Computed values

At the r2SCAN meta-GGA level, AsCl<sub>6</sub>K<sub>2</sub>Na (space group Fm-3m) (at 1 gigapascals) shows a cell length a of 10.16 Å, a calculated density of 2.459 g/cc, a mean nearest-neighbour (NN) spacing of 2.705 Å, a shortest As–neighbor distance in the first coordination shell of 2.462 Å, a longest As–X distance (X = first-shell neighbor) of 2.462 Å and a volume change of -3.704 %. At the HSE06@PBE level, ordered W<sub>0.75</sub>Mo<sub>0.25</sub>Te<sub>2</sub> (space group P-6m2) (+1.5% equibiaxial strain in (0001)) shows a calculated band gap E<sub>g</sub> of 1.08 eV. At the MACE-MPA-0 (machine-learned potential) level, AuAgSb3 (space group C2) shows a ΔE<sub>f</sub> of 0.05 eV atom⁻¹. At the SevenNet-l3i5 (machine-learned potential) level, Zn4Te3Se (space group Pm-3m) shows a mean atomic volume of 23.0 Å³ per atom. According to r2SCAN meta-GGA, Fe<sub>2</sub>MnPt (space group Pmm2) (+2% equibiaxial strain in (100)) has an electronic DOS in a window of about ±0.2 eV centered on the Fermi energy of 0.568 states/eV per atom, a DOS spin polarization near E<sub>F</sub> of -50.24 % and a maximum atom-resolved spin moment of 3.727 μB. At the DFT-LDA level, Bi<sub>2</sub>Ga<sub>2</sub>InP (space group I-4m2) (uniaxial [100] strain of +2%) shows an electronic DOS in a window of about ±0.2 eV centered on the Fermi energy of 0.150 states/eV per atom. According to DFT-LDA, Li<sub>2</sub>O<sub>6</sub>SbTa (space group R3) has a hole effective mass (harmonic mean over directions) of 1.868 mₑ, a shear modulus (VRH average) of 107.8 GPa, a Hill-averaged Young's modulus of 261.1 GPa, a C<sub>11</sub> of 271.1 GPa and a C<sub>12</sub> of 53.96 GPa. At the MACE-MPA-0 (machine-learned potential) level, LiOSY (space group P3m1) shows a compression modulus of 77 GPa. At the DFT-LDA level, Au4NI (space group I-4m2) shows a calculated band gap E<sub>g</sub> of 0.00 eV. According to PET-OMAD-S (machine-learned potential), cubic O<sub>3</sub>Sc<sub>2</sub> (strained +1.12% in shear between [001] and [110]) has an energy difference ΔE with respect to the unstrained lattice of 0.393 meV atom⁻¹ and a shear stress τ of 0.958 GPa. At the mBJ level, CaCrO4 (space group I41/amd) (+1.5% biaxial strain in the (001) plane, other dimensions held) shows a calculated band gap E<sub>g</sub> of 2.97 eV. At the PET-MAD-S 1.6+D3(BJ) (machine-learned potential) level, trigonal Se (space group P3<sub>2</sub>21) (at 6 gigapascals) shows a lowest ω<sub>opt</sub>(Γ) (< 0 if imaginary) of 145.0 cm⁻¹.